Computed values

Crystal	Symmetry	System	Theory	Remark	Result
reaction cyclo[C(CH3)CH2CH2CHCH]* → MeCpH* + H* on Si-terminated ZrSi2(021) (axes c < a < b)	-	MeCpH: 1-methylcyclopentadiene	harmonic transition-state theory on RPBE//rev-vdW-DF2	-	log10 of the forward rate constant in s⁻¹ at 200 °C 0.2; log10 of the forward rate constant in s⁻¹ at 300 °C 2.4; log10 of the forward rate constant in s⁻¹ at 400 °C 4.0; base-10 logarithm of the per-site reverse rate constant in s⁻¹ at 300 °C and unit coverages 4.3
TiN(111) where the next N layer is entirely NH	-	reaction N-H* + Hf(NEtMe)4 → N-Hf(NEtMe)3* + HNEtMe (first ligand exchange), 0.93 nm² supercell	RPBE//r²SCAN+rVV10	r2SCAN+rVV10 missed its lab check on barriers; crowded by its periodic images; includes a rearrangement after desorption	energetic span δE, max(E_j − E_i) with state j after state i, desorption included 3.21 eV
one S atom on free-standing graphene with a six-atom hole (one ring)	-	-	r²SCAN+rVV10	not checked against measurements; roughly relaxed, and needn't be a minimum or a saddle	constrained energy at the widest channel's bottleneck relative to the free atom -3.40 eV
amorphous indium gallium oxide with an atomic In:Ga ratio of 1:5	-	O atom (of a hydroxyl; neighbours Ga at 1.83 Å (which has 4 O), Ga at 2.07 Å (5 O); H at 0.983 Å; 0.98 Å from the defect) at interstitial H (charge +1; as a hydroxyl; nearest metals Ga at 2.3 Å, Ga at 2.6 Å, Ga at 2.6 Å, Ga at 2.7 Å and Ga at 2.9 Å), broadening width 1 eV, energies corrected to reproduce the experimental peak in ZnO	r²SCAN with half a core hole	not checked against measurements; a learned potential made the glass	O K-edge XANES peak height (absolute cross section, peak 1 of 2) 1.45 Mb; O K-edge XAS peak cross-section (peak 2 of 2) 1.47 Mb
RuO2	P42/mnm	rutile-type lattice, shear plane (010), shear direction [001], with relaxation of all other stresses	r2SCAN	run without spin, though a magnetic state lies lower at the highest stress; past the first instability in r2SCAN	normal strain ε_n across the shear plane at γ = 26.2% 4.5 %; normal strain ε_n across the shear plane at γ = 27.1% 4.8 %
diffusion of the pair of substitutional Al and a vacancy on Si sites along the (110) twin boundary in MnP-type NiSi	-	-	RPBE	not checked against measurements	migration energy along [001] 1.60 eV; migration energy along [1-10] 1.60 eV; lowest-direction migration energy relative to bulk 0.26 eV; migration barrier in the easiest direction minus the bulk's, plus the segregation energy -0.57 eV
the reaction Ta(CH3)3(NH2)Cl2* + H* → Ta(CH3)2(NH2)Cl2* + CH4* on N-terminated ε-TaN(10-11)	-	-	harmonic transition-state theory on r²SCAN+rVV10//rev-vdW-DF2	the same calculation in rev-vdW-DF2 missed its lab check on barriers; a bond is so stretched that an adsorbate may be little more than its pieces; a pose with a barely broken bond is lower; the barrier may be far too high, as the path may not begin at the reactant's lowest pose; the path may not begin at the reactant's pose; no saddle, as the path falls straight to the products	base-10 logarithm of the per-site forward rate constant in s⁻¹ at 300 °C and unit coverages 0.4; base-10 logarithm of the per-site forward rate constant in s⁻¹ at 400 °C and unit coverages 2.2
Pt	Fm-3m	Ti solute substituting for Pt at the edge dislocation with Burgers vector 1/2⟨110⟩, Burgers vector b = 1/2⟨110⟩, ξ = ⟨112⟩, glide on (111), linear defect density of 1 per 9.6 Å	PBEsol	-	Ti nearest-neighbour distance at the dislocation core 2.61 Å; Loewdin partial charge of the titanium atom at the dislocation core 0.41 e; distance from the dislocation core center to the most stable site 1.4 Å; excess Voronoi cell volume at its preferred segregation site in the solute-free core 8.3 %
amorphous indium gallium oxide with an atomic In:Ga ratio of 1:2	-	O atom (bonded to 1 In and 2 Ga; 3.82 Å from the defect) at interstitial H (charge +1; as a hydroxyl; nearest metals Ga at 2.5 Å, Ga at 2.6 Å, Ga at 2.8 Å, Ga at 2.9 Å and In at 3.1 Å)	r2SCAN	such values missed their lab check; a learned potential made the glass; includes a lasting rearrangement of the glass	oxygen-17 quadrupolar coupling C_Q 6.01 MHz; η (EFG) 0.32
near-interface C vacancy at nitrided SiO2 on the polar faces of 4H-SiC	-	3.8 Å into the 4H-SiC from interface 1, the Si face, (0001), of 4H-SiC against nitrided SiO2, at a site bonded to 4 Si	HSE06	one site in one model; this method missed its lab check	isotropic hyperfine coupling constant A_iso of the 29Si nucleus with the most spin density, charge state -1 -367.5 MHz
cubic Y2O3	Ia-3	Si on Y's site next to a vacancy of Y, charge -1, spin 1/2, on the Y site with 6 O at a mean 2.28 Å and the Y site with 6 O at a mean 2.28 Å, about C1 symmetry, nucleus: O with 2 Y at 2.19 to 2.21 Å, with the most spin	HSE06	this charge is never the stable one	PAW-sphere p spin population of the atom 0.704 electrons
IrF6 adsorbed on the F-precovered (9.8 nm⁻²), Al/Ir-terminated IrAl(110) surface	-	supercell area of 1.02 nm²	rev-vdW-DF2	the surface itself rearranges; an adsorbed state may be short-lived; it may split as it lands; the layer has a lower arrangement that the search missed; the search may have missed a lower arrangement of the layer; may include a further rebuilding of the surface	q_ads (Bader) -2.33 e; work-function difference between the surface with and without the adsorbate 0.54 eV; highest adsorbate normal-mode frequency (harmonic approximation) 647 cm-1